Computed values

| crystal | symmetry | case | method | remark | energy relative to the solution from a ferromagnetic initial guess [meV per Mn atom] |
|---|---|---|---|---|---|
| Cl6CuMnTl2 | C2/m | spins 120° spiral | DFT (LDA) | doubtful | 72.14 |
| manganese aluminum | Pm-3m | spins tetrahedral | HISS | doubtful: it includes the strain energy of another functional's geometry | 88.07 |
| GeLaMn | Pmmn | spins 90° spiral | DFT (LDA) | doubtful: it includes the strain energy of another functional's geometry | 30.97 |
| Ir8MnRe | P4/m | spins up-up-down | hybrid DFT (HSE06) | doubtful | 8.395 |
| B4Co2Mn | Immm | spins up-up-down-down | DFT (r2SCAN) | doubtful | 6.608 |
| MnBPb | P21/m | spins up-down-up-down | hybrid DFT (HSE06) | doubtful: the result may owe much to the strain of another method's geometry | -176.8 |
| AlCuMnPt | F-43m | spins tetrahedral | DFT-PBEsol | doubtful | 62.82 |
| Cl6MnRb2 | Fm-3m | spins tetrahedral | hybrid DFT (HSE06) | doubtful: the k-mesh, or the interpolation on it, may be too coarse | -15.75 |
| Ir3Mn | I4/mmm | spins up-up-down | HISS | doubtful | -87.73 |
| MnPdSb4 | P2/m | spins 90° spiral | hybrid DFT (HSE06) | doubtful: it includes the strain energy of another functional's geometry | 3.260 |
| BiMnPd5 | P4/mmm | spins up-up-down | DFT-PBEsol | doubtful | 40.39 |
| CMn2 | Pnnm | spins up-up-down-down | OFR2 | doubtful: it includes the strain energy of another functional's geometry | 98.33 |
| BaMnO6Os | P312 | spins up-up-down | hybrid DFT (HSE06) | doubtful | -121.5 |
| InMn4Zr | F-43m | spins tetrahedral | hybrid DFT (HSE06) | doubtful: it includes the strain energy of another functional's geometry | -30.88 |
| Al2GaMn | P6_3/mmc | spins up-down-up-down | DFT (r2SCAN) | doubtful: it includes the strain energy of another functional's geometry | -78.25 |
| Al2Ir3Mn | P-3m1 | spins up-up-down-down | N12 | doubtful | 68.32 |